Task: estimate the DFT-r2SCAN result for a neutral indium-on-iridium antisite defect (In_Ir) in monoclinic InIrO4 (No. 14) (supercell size: 24 atoms).
Answer: density of states within about 0.4 eV of the Fermi level 0.494 states/eV per atom

Task: estimate the DFT-r2SCAN result for the (110) face of cubic AgPd2Sb (No. 225) (film thickness 11.4 Å).
Answer: mean distance to the nearest neighbour 2.745 Å, distance between the film's outermost nuclei 9.456 Å and shortest distance between two atoms 2.666 Å

Q: What does DFT-HSE06 give for the neutral sodium vacancy (V_Na) (site 2 of 2) in trigonal As2K3Na2Rb (No. 156) (supercell size: 32 atoms)?
A: The calculated widest gap near the Fermi level is 0.370 eV, the calculated gap between filled and empty levels is 0.000 eV, the net spin moment of the cell is 1 μB and the largest spin moment on one atom is 0.150 μB.

Task: estimate the DFT-r2SCAN result for tetragonal Cu4PtRh (No. 123).
Answer: calculated band gap 0.00 eV

Task: estimate the r²SCAN+rVV10 result for hexagonal Ba3O9Ru2Zr (No. 194).
Answer: density of states within about 0.4 eV of the Fermi level 0.459 states/eV per atom

Task: estimate the r²SCAN+D3(BJ)-ATM result for the neutral scandium vacancy (V_Sc) (site 2 of 2) in trigonal InN6Sc4Y (No. 164) (supercell size: 36 atoms) (remark: doubtful: the moment doesn't fit the electron count, so bands are partly filled on this k-mesh).
Answer: net spin moment of the cell 2.034 μB and largest spin moment on one atom 0.350 μB

Task: estimate the SevenNet-0 (machine-learned potential) result for a neutral Ti vacancy in TiV2Co9 (P4/mmm) (48-atom cell, from the pure elements).
Answer: formation energy 2.74 eV

Q: What does DFT-r2SCAN give for MnAg3Se4 (I-42m)?
A: The net magnetic moment is 0.26 μB per atom.

Task: estimate the AM05 result for sodium substituting for aluminum (Na_Al) (site 2 of 3) in orthorhombic Al6Fe (No. 63) (1 out of 24).
Answer: density of states within about 0.4 eV of the Fermi level 0.315 states/eV per atom

Task: estimate the DFT-r2SCAN result for the (10-10) surface of V2ZnN (P63/mmc) (9.9 Å film).
Answer: density of states within about 0.2 eV of the Fermi level 0.564 states/eV per atom

Task: estimate the DFT-HSE06 result for a 2D sheet of ClOTl.
Answer: electron affinity 6.18 eV

Task: estimate the DFT-HSE06 result for a neutral Ca-on-Pt antisite (12-fold site) in CaPt5Sb (P-1) (42-atom cell).
Answer: density of states within about 0.4 eV of the Fermi level 0.384 states/eV per atom

Q: What does DFT-PBEsol give for substitutional lutetium (Lu_Ag) (site 2 of 2) in 4H hexagonal Ag (1 out of 36) (remark: doubtful)?
A: The substitution energy is -0.93 eV.

Q: What does r²SCAN+SOC give for cadmium substituting for zinc (Cd_Zn) in triclinic La13Zn2 (No. 2) (1 out of 4) (remark: doubtful: it includes the strain energy of another functional's geometry)?
A: The substitution energy is -0.13 eV.

Task: estimate the PET-MAD-S 1.6 (machine-learned potential) result for tetragonal Pd8Te (No. 139).
Answer: elastic constant C44 44.18 GPa, Poisson's ratio (Hill average) 0.410, longitudinal speed of sound in a polycrystal 4.129 km/s, transverse speed of sound in a polycrystal 1.615 km/s and elastic Debye temperature 218.5 K

Q: What does sX-LDA give for boron substituting for lithium (B_Li) in ilmenite-type LiNbO3 (No. 148) (25% B doping) (remark: doubtful: the cells may differ in a second way, such as a distortion that only some of them made, so their differences needn't come from the stated change)?
A: The calculated widest gap near the Fermi level is 2.859 eV and the calculated gap between filled and empty levels is 1.614 eV.
In the lab, undoped LiNbO3 (R3c) shows an optical gap of 3.7 eV (single crystal).

Q: What does DFT-r2SCAN give for the (10-10) face of hexagonal CaInPt2 (No. 194) (film thickness 3.9 Å)?
A: The mean distance to the nearest neighbour is 2.653 Å, the distance between the film's outermost nuclei is 2.899 Å and the shortest distance between two atoms is 2.585 Å.

Task: estimate the DFT-r2SCAN result for the (001) face of monoclinic La3Pt2Si4 (No. 12) (film thickness 8.3 Å).
Answer: mean distance to the nearest neighbour 2.636 Å, distance between the film's outermost nuclei 6.191 Å and shortest distance between two atoms 2.367 Å

Q: What does r²SCAN+rVV10 give for the (010) face of monoclinic CuNiZr2 (No. 11) (film thickness 8.3 Å)?
A: The density of states within about 0.2 eV of the Fermi level is 0.870 states/eV per atom.

Task: estimate the AM05 result for the (101) face of tetragonal CaGeTa (No. 129) (film thickness 3.6 Å).
Answer: work function 1.61 eV

Q: What does DFT-r2SCAN give for the (100) face of tetragonal Au2GaLaSi (No. 129) (film thickness 8.7 Å)?
A: The mean distance to the nearest neighbour is 2.671 Å, the distance between the film's outermost nuclei is 6.940 Å and the shortest distance between two atoms is 2.457 Å.

Task: estimate the DFT-HSE06 result for cubic B12CaSn (No. 225).
Answer: calculated widest gap near the Fermi level 0.924 eV and calculated gap between filled and empty levels 0.924 eV

Task: estimate the DFT-r2SCAN result for the neutral antimony vacancy (V_Sb) in tetragonal Ba7BiO2Sb2 (No. 139) (24-atom supercell, referenced to the pure elements).
Answer: formation energy 4.39 eV

Q: What does DFT-r2SCAN give for the (110) face of tetragonal Nb5Se4 (No. 87) (film thickness 20.9 Å)?
A: The surface energy is 0.62 J/m².

Q: What does DFT-PBEsol give for monoclinic Ag5Au (No. 6)?
A: The volume is 16.8 Å³ per atom.

Q: What does DFT-r2SCAN give for nitrogen substituting for oxygen (N_O) (next to 3 Sn) in monoclinic Mn2O8Sn3 (No. 12) (1 out of 16)?
A: The net spin moment of the cell is 19 μB and the largest spin moment on one atom is 4.245 μB.

Task: estimate the DFT (LDA) result for the (100) face of orthorhombic Al2As4In3P (No. 44) (film thickness 4.1 Å).
Answer: calculated smallest direct gap 1.720 eV

Q: What does DFT-r2SCAN give for iron substituting for indium (Fe_In) (site 3 of 4) in triclinic AsIn4NP2 (No. 1) (1 out of 16) (remark: doubtful: the moment doesn't fit the electron count, so bands are partly filled on this k-mesh)?
A: The net spin moment of the cell is 4.889 μB and the largest spin moment on one atom is 3.642 μB.

Task: estimate the optB86b-vdW result for the (100) face of tetragonal Al2AsBP2 (No. 119) (film thickness 3.6 Å).
Answer: electron affinity 3.56 eV

Q: What does AM05 give for a thin film exposing the (010) face of CuRh3Zn2 (parent-cubic {110} orientation, with a thickness of about 13 Å)?
A: The density of states within about 0.2 eV of the Fermi level is 1.320 states/eV per atom.

Task: estimate the DFT-r2SCAN result for the neutral arsenic vacancy (V_As) (site 2 of 5) in monoclinic As5Ga6Sb (No. 6) (supercell size: 48 atoms).
Answer: mean outward shift of the defect site's first shell of neighbours -0.191 Å and largest shift of a host atom 0.739 Å

Q: What does DFT-HSE06 give for SrHfIr2Al (I-4m2)?
A: The calculated band gap is 0.00 eV.